Simulation summary

Within LAK on r2SCAN geometries, an O atom (of a hydroxyl; neighbours Zn at 2.11 Å (which has 5 O), In at 2.15 Å (5 O); H at 0.968 Å; 0.97 Å from the defect) at interstitial H (charge -1; as a hydroxyl; nearest metals In at 2.7 Å, Zn at 2.7 Å, Ga at 2.8 Å, Zn at 2.8 Å and Zn at 3.3 Å) in amorphous In-Ga-Zn-O (In:Ga:Zn = 5:1:6) (remark: such values missed their lab check; a learned potential made the glass; it may ionize in a larger cell; metals trap two of the electrons, and in HSE06 such forms are almost never as stable as charge +1) is found to have a ¹⁷O QCC (C_Q) of -6.70 MHz and a quadrupolar asymmetry parameter η$_Q$ of 0.34. Substitutional vanadium on the silicon site in 4H-silicon carbide (4H polytype, charge 0, spin 1/2, on the quasi-cubic site of Si, about Cs symmetry, nucleus: C with 3 Si at 1.87 to 1.88 Å and 1 V at 1.99 Å, 1.99 Å from the atom with the most spin) was studied in HSE06 hybrid DFT, where its ¹³C hyperfine A-tensor eigenvalue closest to zero equals -18.1 MHz, its intermediate-magnitude principal value of the ¹³C hyperfine tensor equals -19.6 MHz, its A(¹³C) principal value (largest in magnitude) equals -21.6 MHz and its core-polarization contribution to the ¹³C isotropic hyperfine coupling constant equals 3.09 MHz. Within r2SCAN on r2SCAN+rVV10 geometries, a surface Ti atom (bonded to 5 O, and to F of the adsorbate; 0.7 Å below the adsorbate-free surface's top heavy atom; one of 2 alike) beside intact adsorbed ClF3 on pristine anatase TiO$_2$(101) (θ = 0.86 nm⁻²) (remark: at best metastable, as a reacted form is lower) is found to have a ground-state Bader charge of Ti of 2.30 e and a Bader charge on Ti in the core-hole state, including the charge of the hole of 2.10 e. Within DFT (PBEsol), a lone Bi adatom at a square-microfaceted A step on Ru(0001) is found to have an adatom energy at the step bottom relative to the terrace of -1.026 eV. Substitutional sodium (NaC) in carbon (Fd$\bar{3}$m) (N↑ − N↓ equivalent to 3 μB at q = 0 and 2 μB at q = -1) was studied in r2SCAN meta-GGA (remark: the spin is unsure; such energies were too low in their lab check), where its E$_{em}$ for electron capture at q = 0 (vertical, if radiative) equals 1.53 eV, its vertical electron photoionization energy of the defect in charge state -1 equals 1.65 eV, its E$_{em}$ for hole capture at q = -1 (vertical, if radiative) equals 2.71 eV and its vertical photoionisation energy for hole release from charge state 0 equals 2.83 eV. An O atom (bonded to 2 Ga and 1 Zn; 3.12 Å from the defect) at an O vacancy (charge 0; the missing O was bonded to 2 Ga and 1 Zn; nearest metals Ga at 1.4 Å, Ga at 1.7 Å, Zn at 2.1 Å, Ga at 3.5 Å and Ga at 3.8 Å) in amorphous Ga-Zn oxide (Ga:Zn = 2:1) was studied in HSE06 on r2SCAN geometries (remark: such values missed their lab check; a learned potential made the glass), where its ¹⁷O QCC (C_Q) equals 5.77 MHz. HfO$_2$:Sc (Pca2₁, 6.25% cation-site substitution, 1.56% of O sites vacant for charge balance) (-1% biaxial strain relative to the polar phase's (111) plane, lowest-energy orientation for this phase, one Hf$_{30}$Sc$_2$O$_{63}$ SQS cell) was studied in r2SCAN+rVV10 (remark: not checked against measurements), where its total energy relative to the ferroelectric orthorhombic (Pca2_1) film equals -0.6 meV per formula unit. A fluorine–vacancy defect pair (FO–VLa) in A-type lanthanum oxide (charge -3, spin 1/2, on the O site with 4 La at a mean 2.39 Å, about Cs symmetry, nucleus: La with 7 O at 2.33 to 2.70 Å, 3.87 Å from the atom with the most spin, mean of 2 alike) was studied in PBEsol on HSE06 geometries, where its spin-up minus spin-down electron count in the atom's Voronoi cell equals 0.008 electrons. A beryllium–vacancy defect pair (BeAl–VN) in aluminum nitride (+1 charge state, S = 1/2, symmetry close to Cs) was studied in r2SCAN on HSE06 geometries, where its total spin-up minus spin-down population of the Al atoms equals 0.67 electrons, its total spin-up minus spin-down population of the Be atoms equals 0.05 electrons and its total spin-up minus spin-down population of the N atoms equals 0.29 electrons. Within r2SCAN with semicore states, a Zn atom (bonded to 5 O at 1.99 to 2.15 Å) in indium zinc oxide (amorphous, 1 In per 2 Zn) (quenched sample no. 5, free of defects) (remark: such values missed their lab check; a learned potential made the glass) is found to have a ⁶⁷Zn C_Q of -5.9 MHz. Within HSE06//r2SCAN+rVV10, the removal of one surface atom as SiCl(g) on OH-terminated Si(111) (one OH per top Si) with 2.6 OH per nm² replaced by Cl (lateral cell area of 1.15 nm²) (remark: not checked against measurements; an upper bound) is found to have an energy of removal at the most favourable site found, using surface ligands where any are needed of 6.10 eV. a shorted capacitor of tetragonal (P4mm) KNbO3 (001) between Rh-ended RhAl(001) electrodes (16 cation planes thick, ending in NbO2 below and KO above, CsCl-type RhAl strained to fit the film, abrupt single-domain model, polarized toward the top interface) was studied in r2SCAN+rVV10 (remark: the same calculation in HSE06 missed its lab check; the electrode is strained by up to 5.6%; sensitive to the k-mesh; carriers spilled into the film in r2SCAN+rVV10, so barriers and fields reflect a pinned band edge, not the interface), where its electron injection barrier at the electrode from which the polarization points away equals -0.02 eV, its φ$_{Bn}$ at the interface where P points from the film into the electrode equals -0.24 eV, its p-type Schottky barrier with polarisation pointing away from the interface equals 2.00 eV and its hole barrier Φ$_h$ at the interface with positive bound polarization charge equals 2.22 eV.